Calculated properties

Within r2SCAN + spin-orbit coupling, C12H12B2N4 (P21/c) is found to have a r2SCAN band gap with spin-orbit coupling of 3.33 eV. MnNiSi (Pnma, #62) was studied in r2SCAN, where its Fermi-level density of states equals 0.24 per eV per atom. Within r2SCAN+rVV10, CuAu2F8 (P-1, #2) is found to have a volume of 13.2 Å³ per atom. Within r2SCAN, BaLa2Zn3 (P4/mmm, #123) is found to have an average QTAIM charge of Ba of 1.04 e, an average QTAIM charge of La of 1.13 e and an average QTAIM charge of Zn of -1.10 e. Within r2SCAN+rVV10, CaMg5(CO3)(PO4)3(OH) (P-1, #2) is found to have a conduction-band density-of-states effective mass of 0.55 mₑ, an effective density of states in the conduction band at 300 K of 1e+19 cm^-3, an energy difference between the first and second conduction bands of 0.39 eV, a hole effective mass of 22 mₑ, an effective hole mass for density of states calculations of 16 mₑ and an effective density of states at the valence band edge at 300 K of 1.6e+21 cm^-3. Sc4NiAl12 (Im-3m, #229) was studied in r2SCAN, where its R at λ = 450 nm equals 56 %, its R at λ = 550 nm equals 60 %, its R at λ = 633 nm equals 60 % and its R at λ = 650 nm equals 60 %. Within r2SCAN+rVV10, C8H12CaN2O8 (P21/c, #14) is found to have an average QTAIM charge of Ca of 1.68 e, an average QTAIM charge of C of 0.99 e, an average QTAIM charge of O of -1.29 e, an average QTAIM charge of N of -1.31 e and an average QTAIM charge of H of 0.28 e. Within r2SCAN, Y5Cu2Te (I4/mcm) is found to have a plasma frequency ωp of 1.53 eV, an RMS Fermi velocity of 2.12 ×10⁵ m/s, an interconnect figure of merit ρλ of 49.5 ×10⁻¹⁶ Ω m², a smallest principal plasma frequency of 1.25 eV, a largest principal plasma frequency of 1.99 eV and a resistivity × MFP along the best axis of 33.8 ×10⁻¹⁶ Ω m².